Computed values

Crystal  Symmetry  Case  lab value  Functional  Remark  Result
PtSeTe  P-3m1  neutral Te-on-Pt antisite (next to 3 Se and 3 Te), 36-atom cell  -  TM  -  density of states within about 0.4 eV of the Fermi energy 0.353 states/eV per atom
Ta4W  #87  (100) surface plane, thickness t = 10.9 Å  -  rVV10  doubtful: it includes the strain energy of another functional's geometry  surface formation energy 3.1 J/m^2
yttrium vanadate (YVO4)  #141  Cr_Y, 1-in-8 replacement  -  r2SCAN  -  a 7.036 Å; length of lattice vector c 6.316 Å; average bond length at the dopant site (8 nearest neighbors) 2.275 Å; volumetric strain based on volume per atom -2.084 %
Ca2Pd4ZnGe3  P-4m2  In substituting for Pd (site 1 of 3), 1 in 16  -  rev-vdW-DF2  -  density of states within about 0.4 eV of the Fermi energy 0.483 states/eV per atom
AlP  P42/mnm  (001) surface, 3.9 Å film  -  rSCAN  -  E_vac − E_CBM 3.6 eV
Pt3Ag7  -  (110) thin film, roughly 9 Å in thickness, a {111} face of the cubic parent, outermost silver substituted with gold  -  PBEsol  -  density of states within about 0.2 eV of the Fermi energy 0.596 states/eV per atom
Al6As5Sb  #21  Va_As[0] (site 2 of 3), 24-atom host supercell  -  vdW-DF-cx  doubtful  total magnetization of the cell 0.426 Bohr magnetons; highest spin magnetic moment among all atomic sites 0.030 Bohr magnetons
CoNi2Au3Sn6  #12  (100) surface plane, thickness t = 12.7 Å  -  HSE06  -  WF 4.6 eV
NpI3  Cmcm  -  -  HISS  -  calculated electronic band gap 2.8 eV
RuPb3O6  Cmc21  -  -  r²SCANh  -  calculated widest gap in the density of states around EF 1.480 eV; calculated HOMO-LUMO gap 1.480 eV; highest spin magnetic moment among all atomic sites 0.917 Bohr magnetons
Ti3Ta3Si4  #5  Va_Ti[0] (site 2 of 2), 30-atom supercell, elemental reference states  -  PET-OMAD-S (machine-learned potential)  -  defect formation enthalpy ΔHf 3.6 eV
TiNb2  #63  (001) surface plane, thickness t = 11.9 Å  -  r2SCAN  -  surface formation energy 2.0 J/m^2
Hf2Ag5Au3  #38  -  -  HSE06  -  formation energy from the elements -0.1 eV/atom
Bi3Sb3S4Te5  P1  sheet, 2 layers  -  rVV10  -  hole eff. mass (directional harmonic avg.) 0.663 mₑ
Cu8GaSiGe  #44  -  -  OFR2  -  density of states within about 0.4 eV of the Fermi energy 0.273 states/eV per atom
HfTi2Al4  #139  (101) surface plane, thickness t = 4.1 Å  -  r2SCAN  -  surface formation energy 1.9 J/m^2
Co2WSi2  #139  Mo_W, 1-in-5 replacement  -  optB88-vdW  doubtful: it includes the strain energy of another functional's geometry  energy of substitution -0.7 eV
K2TlVSe4  I-42m  (001) surface, 11.4 Å film  -  r2SCAN  -  surface formation energy 0.2 J/m^2
cadmium monosulfide (CdS)  #186  Va_Cd[0] (site 1 of 2), 32-atom host supercell  -  r2SCAN  -  average outward movement of the atoms coordinating the defect site -0.002 Å; largest displacement of a host atom 0.145 Å
pyrite platinum dinitride  -  Ir_Pt, 1-in-8 replacement  -  HSE06  -  calculated widest gap in the density of states around EF 1.895 eV; calculated HOMO-LUMO gap 0.000 eV
Mg2MoPd9  #123  -  -  r²SCAN+rVV10  -  density of states within about 0.4 eV of the Fermi energy 0.722 states/eV per atom
Nb4Al2CN  P-3m1  Bi substituting for Nb (next to 3 C), 1 in 16  -  r2SCAN  -  a 3.061 Å; length of lattice vector c 14.43 Å; average bond length at the dopant site (3 nearest neighbors) 2.721 Å; volumetric strain based on volume per atom 2.839 %
LiLa3Ti4O12  Cm  neutral O vacancy (site 8 of 8), 40-atom cell, from the pure elements  -  PBEsol  -  defect formation enthalpy ΔHf 6.3 eV
MoNi2Si3  #26  -  -  BLYP  -  atomic volume 14 Å^3/atom
Zr3TaW8  #156  -  -  r2SCAN  -  bulk elastic modulus 232 GPa
CsLuTe2  R-3m  (11-20) surface, 4.4 Å film  -  r2SCAN  -  E_vac − E_CBM 2.4 eV
GeO2  C2/c  -  GeO2 (amorphous): optical gap = 5.63 eV  HSE06  -  calculated electronic band gap 5.2 eV
PtTe  #194  (10-10) surface plane, thickness t = 11.0 Å  -  PBEsol  -  density of states within about 0.2 eV of the Fermi energy 0.515 states/eV per atom
ordered Hf0.25Zr0.75C  #166  N_C (next to 6 Zr), 1-in-16 replacement  -  r²SCAN+SOC  -  density of states within about 0.4 eV of the Fermi energy 0.136 states/eV per atom
corundum-type Ti2O3  R-3c  In substituting for Ti, 1 in 16  -  PBEsol  -  density of states within about 0.4 eV of the Fermi energy 0.562 states/eV per atom
MgSc2Pt2  P4/mbm  (100) surface, 14.9 Å film  -  LDA  doubtful  density of states within about 0.2 eV of the Fermi energy 0.840 states/eV per atom
YScAu2Ga2  #164  (11-20) surface plane, thickness t = 8.8 Å  -  PBEsol  -  density of states within about 0.2 eV of the Fermi energy 0.627 states/eV per atom